First-principles data

perovskite (SrTiO3)_4 containing 3 substitutional Ba at Sr positions, unstressed, most stable arrangement identified, Pm space group, pseudo-cubic notation with a ≤ b ≤ c
functional: LDA
remark: not checked against measurements; a lower form of the perovskite cell exists; the cell is polar, so this may be a frozen ferroelectric's response; omits the quantum motion that keeps real SrTiO3 non-polar; includes local shifts around the defects
formal-charge ionic polarization: 15.4 μC/cm²